Q: What does DFT (r2SCAN) give for LiRuSn4 in I4/mcm?
A: The bulk modulus K is 78 GPa.

Task: estimate the r²SCAN+rVV10 result for tetragonal La$_5$GeS$_4$ in I4/m, no. 87.
Answer: bulk modulus K 80 GPa

Task: estimate the DFT (r2SCAN) result for monoclinic strontium yttrium tantalate in C2/m, no. 12.
Answer: bulk modulus K 150 GPa

Task: estimate the r²SCAN+rVV10 result for orthorhombic MnK$_2$Se$_2$ in Ibam, no. 72.
Answer: bulk modulus K 26 GPa

Q: What does DFT (r2SCAN) give for Y3Fe2Ge4 in C2/m?
A: The bulk modulus K is 90 GPa.

Task: estimate the r²SCAN+rVV10 result for monoclinic ordered Sr$_3$BiAs$_{0.5}$P$_{0.5}$ in P2$_1$/c, no. 14.
Answer: bulk modulus K 34 GPa

Task: estimate the r²SCAN+rVV10 result for Ba3Ag2Zn2Sb4 in P-3m1.
Answer: bulk modulus K 46 GPa

Q: What does DFT (r2SCAN) give for tetragonal PtCo$_2$MnN in P4/mmm, no. 123?
A: The bulk modulus K is 210 GPa.